DFT results

W3Ti in R-3m / EAM (force field) / cell volume per atom 16 Å³/atom
SnMoSe4 in P3m1, trigonal, at 4 GPa / r²SCAN+rVV10 / cell volume per atom 22 Å³/atom
Ti3Nb2CN4 in R3m, rhombohedral / PET-OMAD-S (machine-learned potential) / cell volume per atom 10 Å³/atom
MgInAlO4 in Imma, orthorhombic, -2.25% biaxial strain in the (001) plane / DFT-PBEsol / cell volume per atom 11 Å³/atom